First-principles data

Crystal	System	Method	Remark	Lower bound on log₁₀(r_TiN(100)/r_HfO2) at 150 °C	Lower bound on log₁₀(r_TiN(100)/r_HfO2) at 250 °C	Lower bound on log₁₀(r_TiN(100)/r_HfO2) at 350 °C	Upper limit of lg(R_TiN(100)/R_HfO2) at T = 150 °C	Upper limit of lg(R_TiN(100)/R_HfO2) at T = 250 °C	Upper limit of lg(R_TiN(100)/R_HfO2) at T = 350 °C
bare TiN(100) versus amorphous HfO2 with 6.7 OH per nm²	initial uptake of tetrakis(dimethylamido)hafnium after the inhibitor butanethiol (100 Pa; a full layer wherever it stays), precursor at 10 Pa	transition-state theory on optB88-vdW//r²SCAN+rVV10 (no better than guessing on published processes)	r2SCAN+rVV10 missed its lab check on sticking probabilities; first steps on ideal surfaces, not a film's selectivity; one patch of a glass that a learned potential made; the limits are for a further step that takes 1 s or no time; this approach missed its lab check on selectivity; uptake on HfO2 may be too low; uptake on TiN(100) is rough	-69.1	-58.0	-50.5	-65.7	-53.2	-44.7